DFT results

Calculations on Al5NiPt2Cu2 (space group Amm2, #38) with DFT-r2SCAN yield a density of states N(E) averaged over approximately EF ± 0.4 eV of 0.268 states/eV per atom.

Calculations on an iodine substitutional on sulfur in In5Te2Se2S (space group R3m, #160) (sublattice concentration 1/4) with DFT-r2SCAN yield a density of states N(E) averaged over approximately EF ± 0.4 eV of 0.357 states/eV per atom.